Simulation summary

## rhombohedral Ba2Ni2In (R-3m)
DFT-LDA results
DOS near EF (about ±0.2 eV): 0.983 states/eV per atom

## orthorhombic FrNiH (Cmcm)
PBEsol+SOC results
DOS near EF (about ±0.2 eV): 0.448 states/eV per atom

## trigonal MgIr2Sn2 (P-3m1), biaxial ε∥ = +0.75%, (11-20) plane
optB88-vdW results
DOS near EF (about ±0.2 eV): 0.406 states/eV per atom

## cubic Sc6Al2CN (Fm-3m), uniaxially strained by +1.2% along [111]
MS1 results
DOS near EF (about ±0.2 eV): 0.324 states/eV per atom
strain energy Es: 1.272 meV per atom
uniaxial stress (tension positive): 2.286 GPa

## VSi2 (Fddd), -1.5% biaxial strain in the (100) plane
r2SCAN+rVV10 results
DOS near EF (about ±0.2 eV): 0.438 states/eV per atom
strain energy Es: 8.311 meV per atom
mean in-plane stress σ∥ (positive = tensile): -7.414 GPa

## monoclinic W2TiC3 (Cm)
r2SCAN meta-GGA results
DOS near EF (about ±0.2 eV): 0.492 states/eV per atom
intraband plasma frequency ωp (isotropic average): 2.517 eV
orientationally averaged ρλ figure of merit: 21.23 10⁻¹⁶ Ω m²

## L12 ZrPt3 (Pm-3m), -0.75% biaxial strain in the (001) plane
r2SCAN+rVV10 results
DOS near EF (about ±0.2 eV): 0.139 states/eV per atom
strain energy Es: 2.193 meV per atom
mean in-plane stress σ∥ (positive = tensile): -2.932 GPa

## LaMg3 (P63/mmc)
DFT (PBEsol) results
DOS near EF (about ±0.2 eV): 0.942 states/eV per atom

## trigonal VMoAs2 (P-3m1), in the VMoP2 lattice
LAK results
DOS near EF (about ±0.2 eV): 0.475 states/eV per atom
mean Fermi velocity ⟨vF⟩: 3.802 10⁵ m/s

## Fe5Al4Si (P4/mmm), -1.5% biaxial strain in the (110) plane
TM results
DOS near EF (about ±0.2 eV): 0.933 states/eV per atom
spin polarization around the Fermi energy: -65.28 %
maximum spin magnetic moment on a single atom: 0.745 Bohr magnetons

## orthorhombic Sc2Cd (Cmcm)
DFT-LDA results
DOS near EF (about ±0.2 eV): 1.275 states/eV per atom

## TiTa2Ru (Immm)
HSE12s results
DOS near EF (about ±0.2 eV): 0.414 states/eV per atom
mean Fermi velocity ⟨vF⟩: 6.306 10⁵ m/s

## TiCd2Sn (P4/mmm)
LAK results
DOS near EF (about ±0.2 eV): 0.462 states/eV per atom
mean Fermi velocity ⟨vF⟩: 4.742 10⁵ m/s

## tetragonal Sr2Ni3P4 (P-4m2), in the Ca2Ni3P4 lattice
LAK results
DOS near EF (about ±0.2 eV): 0.449 states/eV per atom

## tetragonal TaNbCu3Ti3 (P4mm)
DFT (PBEsol) results
DOS near EF (about ±0.2 eV): 1.009 states/eV per atom
arithmetic mean of the Voigt and Reuss shear moduli: 40.88 GPa
VRH Young's modulus: 112.7 GPa
elastic tensor component C11: 173.0 GPa
elastic tensor component C12: 140.8 GPa
elastic tensor component C13: 140.3 GPa

## cubic HfIn3N4 (Pm-3m), biaxial ε∥ = -0.8%, (110) plane
TPSS results
DOS near EF (about ±0.2 eV): 0.266 states/eV per atom
strain energy Es: 1.608 meV per atom
mean in-plane stress σ∥ (positive = tensile): -2.082 GPa

## Sr2OsRuFe2Si4 (C222)
DFT (PBEsol) results
remark: not the ground state
DOS near EF (about ±0.2 eV): 0.806 states/eV per atom
spin polarization around the Fermi energy: -35.80 %
arithmetic mean of the Voigt and Reuss shear moduli: 58.03 GPa
VRH Young's modulus: 143.8 GPa
maximum spin magnetic moment on a single atom: 1.039 Bohr magnetons
Poisson's ratio (Voigt–Reuss–Hill average): 0.239

## TaNbSi2As2 (P4mm)
MS1 results
DOS near EF (about ±0.2 eV): 0.221 states/eV per atom

## tetragonal LaCu4Zn2 (I4/mmm)
r2SCAN+rVV10 results
DOS near EF (about ±0.2 eV): 0.398 states/eV per atom

## tetragonal Ba2SrRuO6 (I4/m)
DFT-LDA results
remark: not the ground state
DOS near EF (about ±0.2 eV): 0.599 states/eV per atom
spin polarization around the Fermi energy: 70.11 %
maximum spin magnetic moment on a single atom: 1.050 Bohr magnetons

## monoclinic PtAg4Sn (C2/m)
GAM results
remark: doubtful
DOS near EF (about ±0.2 eV): 0.319 states/eV per atom

## TaRu5Al4 (P4/mmm)
DFT (PBEsol) results
DOS near EF (about ±0.2 eV): 0.585 states/eV per atom

## KO8 (I4mm)
HSE06 hybrid DFT results
DOS near EF (about ±0.2 eV): 0.395 states/eV per atom

## rhombohedral BaIr2Ru (R3m)
HISS results
DOS near EF (about ±0.2 eV): 0.689 states/eV per atom
mean Fermi velocity ⟨vF⟩: 4.236 10⁵ m/s